First-principles data

Crystal	Space group	Functional	Result
K2PtPaO6	Fm-3m	r²SCAN	Vzz at the K nucleus 0.00 ×10²¹ V/m²; Vzz at the Pt nucleus 0.00 ×10²¹ V/m²; Vzz at the Pa nucleus 0.00 ×10²¹ V/m²; Vzz at the O nucleus 10.2 ×10²¹ V/m²; O quadrupolar asymmetry parameter ηQ 0.00; magnitude of e²qQ/h at the O site 6.34 MHz
Cu₂UBa₂As₄	No. 12	r2SCAN+rVV10	Vzz at the Ba nucleus -5.38 ×10²¹ V/m²; Ba quadrupolar asymmetry parameter ηQ 0.06; magnitude of e²qQ/h at the Ba site 30.7 MHz; position of the highest-frequency peak in the barium NQR spectrum 15.4 MHz; Vzz at the Cu nucleus -2.21 ×10²¹ V/m²; Cu quadrupolar asymmetry parameter ηQ 0.17
RhPd2Sn4	R-3m	r²SCAN	Vzz at the Rh nucleus -8.07 ×10²¹ V/m²; Rh quadrupolar asymmetry parameter ηQ 0.00; Vzz at the Pd nucleus -5.77 ×10²¹ V/m²; Pd quadrupolar asymmetry parameter ηQ 0.00; magnitude of e²qQ/h at the Pd site 92.0 MHz; position of the highest-frequency peak in the palladium NQR spectrum 27.6 MHz
Pd12SnSb3	P4/mmm	r²SCAN	Vzz at the Sn nucleus -0.86 ×10²¹ V/m²; Sn quadrupolar asymmetry parameter ηQ 0.00
GaV₂Ta	No. 123	r²SCAN	Vzz at the Ta nucleus -19.7 ×10²¹ V/m²; Ta quadrupolar asymmetry parameter ηQ 0.00; magnitude of e²qQ/h at the Ta site 1514 MHz; position of the highest-frequency peak in the tantalum NQR spectrum 324 MHz; Vzz at the V nucleus -3.98 ×10²¹ V/m²; V quadrupolar asymmetry parameter ηQ 0.91
C₂₆H₆F₁₀N₂	No. 2	r2SCAN+rVV10	Vzz at the N nucleus -10.0 ×10²¹ V/m²; N quadrupolar asymmetry parameter ηQ 0.29; magnitude of e²qQ/h at the N site 4.94 MHz; position of the highest-frequency peak in the nitrogen NQR spectrum 4.07 MHz
Ta₃AlN₄	No. 221	r²SCAN	Vzz at the Al nucleus 0.00 ×10²¹ V/m²; Vzz at the Ta nucleus 1.86 ×10²¹ V/m²; Ta quadrupolar asymmetry parameter ηQ 0.00; magnitude of e²qQ/h at the Ta site 142 MHz; position of the highest-frequency peak in the tantalum NQR spectrum 30.5 MHz
InTiSc₂	No. 63	r²SCAN	Vzz at the Sc nucleus 0.74 ×10²¹ V/m²; Sc quadrupolar asymmetry parameter ηQ 0.60; magnitude of e²qQ/h at the Sc site 3.92 MHz; position of the highest-frequency peak in the scandium NQR spectrum 0.808 MHz; Vzz at the Ti nucleus 2.28 ×10²¹ V/m²; Ti quadrupolar asymmetry parameter ηQ 0.19
FeNiAl2	P4/mmm	r²SCAN	Vzz at the Fe nucleus -1.70 ×10²¹ V/m²; Fe quadrupolar asymmetry parameter ηQ 0.00; Vzz at the Ni nucleus 1.70 ×10²¹ V/m²; Ni quadrupolar asymmetry parameter ηQ 0.00; magnitude of e²qQ/h at the Ni site 6.67 MHz; position of the highest-frequency peak in the nickel NQR spectrum 3.34 MHz
Al₃Zn₃Nb₂	No. 47	r²SCAN	Vzz at the Nb nucleus 0.24 ×10²¹ V/m²; Nb quadrupolar asymmetry parameter ηQ 0.98; magnitude of e²qQ/h at the Nb site 1.86 MHz; position of the highest-frequency peak in the niobium NQR spectrum 0.284 MHz
La₃As₂Se	No. 164	r2SCAN+rVV10	Vzz at the As nucleus 1.09 ×10²¹ V/m²; As quadrupolar asymmetry parameter ηQ 0.00; magnitude of e²qQ/h at the As site 8.18 MHz; position of the highest-frequency peak in the arsenic NQR spectrum 4.09 MHz; Vzz at the Se nucleus -1.65 ×10²¹ V/m²; Se quadrupolar asymmetry parameter ηQ 0.00
Pd₃B	No. 44	r²SCAN	Vzz at the B nucleus -0.33 ×10²¹ V/m²; B quadrupolar asymmetry parameter ηQ 0.12; magnitude of e²qQ/h at the B site 0.324 MHz; position of the highest-frequency peak in the boron NQR spectrum 0.163 MHz